Calculated properties

[HSE06 ΔSCF on r²SCAN+rVV10 geometries] Ge(100)-(2×1), with one H on each dimer atom, Mo atom (in Cl2MoO2; bonded to 2 O and 2 Cl, and to Ge of the surface) of reacted MoO2Cl2 (inserted into a surface Ge-Ge bond), coverage 0.78 per nm² (remark: not checked against measurements; other products may be lower; less sure, as electrons probably drifted into a level that the hole pulls down; less sure for a transition metal in a compound): core-level Mo 3d5/2 binding-energy shift (relative to Mo bonded to 2 O and 2 Cl in gaseous MoO2Cl2) = -4.14 eV
[r²SCAN ΔSCF on r²SCAN+rVV10 geometries] bare Ti(0001), Mo atom (in C4MoO4; bonded to 4 C, and to 2 Ti of the surface) of reacted Mo(CO)6 (split into C4MoO4 (on Ti), C (on Ti), O (on Ti) and CO (on Ti)), coverage 0.84 per nm² (remark: not checked against measurements; other products may be lower; less sure for a transition metal in a compound): core-level Mo 3d5/2 binding-energy shift (relative to Mo bonded to 6 C in gaseous hexacarbonylmolybdenum, after adding the adsorbate-free surface's work function) = -2.46 eV, initial-state part of the Mo 3d5/2 shift (relative to Mo bonded to 6 C in gaseous hexacarbonylmolybdenum, after adding the adsorbate-free surface's work function) = 0.33 eV, final-state (screening) part of the Mo 3d5/2 shift (relative to Mo bonded to 6 C in gaseous hexacarbonylmolybdenum, after adding the adsorbate-free surface's work function) = -2.79 eV
[PBEsol ΔSCF on r²SCAN+rVV10 geometries] clean (111) surface of nickel, Mo atom (in Cl4Mo; bonded to 4 Cl, and to 3 Ni of the surface) of the adsorbed product of the step MoCl5 → MoCl4* + Cl*, coverage = 1.20/nm2 (remark: not checked against measurements; the product may have lower forms; about the mean of a spin-split line; less sure for a transition metal in a compound): core-level Mo 3d5/2 binding-energy shift (relative to Mo bonded to 6 C in gaseous hexacarbonylmolybdenum, after adding the adsorbate-free surface's work function) = -1.43 eV
[PBEsol ΔSCF on r²SCAN+rVV10 geometries] clean (111) surface of silver, Mo atom (in ClMoO2; bonded to 2 O and Cl, and to Ag of the surface) of the adsorbed product of the step MoO2Cl2 → MoO2Cl* + Cl*, coverage = 0.87/nm2 (remark: not checked against measurements; the product may have lower forms; less sure for a transition metal in a compound): core-level Mo 3d5/2 binding-energy shift (relative to Mo bonded to 2 O and 2 Cl in gaseous MoO2Cl2, after adding the adsorbate-free surface's work function) = -5.04 eV
[r²SCAN ΔSCF on r²SCAN+rVV10 geometries] clean In0.5Ga0.5As(110) surface, Mo atom (bonded to 2 O and 2 Cl, and to As of the surface) of intact adsorbed MoO2Cl2, coverage = 0.69/nm2 (remark: not checked against measurements; the alloy is an ordered stand-in; less sure, as electrons probably drifted into a level that the hole pulls down; less sure for a transition metal in a compound): core-level Mo 3d5/2 binding-energy shift (relative to Mo bonded to 2 O and 2 Cl in gaseous MoO2Cl2) = -3.64 eV, final-state (screening) part of the Mo 3d5/2 shift (relative to Mo bonded to 2 O and 2 Cl in gaseous MoO2Cl2) = -3.29 eV
[PBEsol ΔSCF on r²SCAN+rVV10 geometries] clean (111) surface of palladium, Mo atom (in C5MoO5; bonded to 4 C and O, and to 2 Pd of the surface) of reacted Mo(CO)6 (split into C5MoO5 (on Pd) and CO (on Pd)), coverage = 0.95/nm2 (remark: not checked against measurements; other products may be lower; less sure for a transition metal in a compound): core-level Mo 3d5/2 binding-energy shift (relative to Mo bonded to 6 C in gaseous hexacarbonylmolybdenum, after adding the adsorbate-free surface's work function) = -1.77 eV
[r²SCAN ΔSCF on r²SCAN+rVV10 geometries] clean (111) surface of iridium, Mo atom (in Cl3Mo; bonded to 3 Cl, and to 3 Ir of the surface) of the adsorbed product of the step MoCl4* → MoCl3* + Cl* (earlier: MoCl5 dissociates at its bond to Cl), coverage = 0.98/nm2 (remark: not checked against measurements; the product may have lower forms; less sure for a transition metal in a compound): core-level Mo 3d5/2 binding-energy shift (relative to Mo bonded to 6 C in gaseous hexacarbonylmolybdenum, after adding the adsorbate-free surface's work function) = -0.60 eV, initial-state part of the Mo 3d5/2 shift (relative to Mo bonded to 6 C in gaseous hexacarbonylmolybdenum, after adding the adsorbate-free surface's work function) = 2.64 eV, final-state (screening) part of the Mo 3d5/2 shift (relative to Mo bonded to 6 C in gaseous hexacarbonylmolybdenum, after adding the adsorbate-free surface's work function) = -3.24 eV
[r²SCAN ΔSCF on r²SCAN+rVV10 geometries] fluorinated monoclinic HfO2(001), with 7.6 bridging F per nm², Mo atom (bonded to 6 F, and to O of the surface) of intact adsorbed MoF6, coverage 0.95 per nm² (remark: not checked against measurements; one of several forms of this termination; the surface is metastable, as it has a lower form; partly dissociated, with a bond stretched by over 18%; at best metastable, as a reacted form is lower; less sure, as electrons probably drifted into a level that the hole pulls down; less sure for a transition metal in a compound): core-level Mo 3d5/2 binding-energy shift (relative to Mo bonded to 6 F in gaseous MoF6) = -2.47 eV, final-state (screening) part of the Mo 3d5/2 shift (relative to Mo bonded to 6 F in gaseous MoF6) = -2.33 eV
[PBEsol ΔSCF on r²SCAN+rVV10 geometries] hydroxylated wurtzite ZnO(0001) with a bridging OH density of 5.6 × 10¹⁴ cm⁻², Mo atom (bonded to 6 F, and to O of the surface) of intact adsorbed MoF6, coverage = 0.92/nm2 (remark: not checked against measurements; the slab has an unscreened polarization field; partly dissociated, with a bond stretched by over 18%; a bond of the surface opens; less sure, as electrons probably drifted into a level that the hole pulls down; less sure for a transition metal in a compound): core-level Mo 3d5/2 binding-energy shift (relative to Mo bonded to 6 F in gaseous MoF6) = -6.58 eV